DFT results

formula, space group, case, theory, remark, result
AlGaN2, #156, "Pb-for-Ga substitution, 1-in-9 replacement", DFT (r2SCAN), -, cell parameter a 3.173 angstrom; c 5.177 angstrom; avg. dopant–NN distance (4 neighbors) 2.241 angstrom; atomic volume change ΔΩ/Ω_0 3.432 %
ScTaInC, #186, "neutral Sc antisite on the Ta site, in-plane strain: +0.8% biaxial, plane: (0001), cell size: 32 atoms, μ_i = μ_i(pure element)", DFT-PBE, doubtful: it includes the strain energy of another functional's geometry, formation energy -0.03 eV